First-principles data

With DFT-HSE06, we obtain for a (0001)-oriented surface of Sc₆Sn₂O [#164] (d_slab = 5.1 Å) a calculated VBM–CBM gap of 0.00 eV.